Simulation summary

Compound; System; Theory; Remark; Initial-state gallium 1s core-electron binding energy minus its mean value in the film without defects [eV]; Defect-induced initial-state shift in the Ga 1s binding energy of the same atom [eV]
amorphous InGaZnO4 quenched at 3 K/ps; "Ga atom (bonded to 5 O; 2.63 Å from the defect) at interstitial H (charge -1; as a hydroxyl; nearest metals Ga at 2.4 Å, Ga at 2.5 Å, Zn at 2.5 Å, Ga at 2.6 Å and In at 2.7 Å)"; DFT-r2SCAN; "not checked against measurements; a learned potential made the glass; metals trap two of the electrons, and in HSE06 such forms are almost never as stable as charge +1; includes a lasting rearrangement of the glass; without the cell's charged background, about 0.2 eV higher per unit of positive charge; with the core hole its sign may differ"; 0.04; -0.19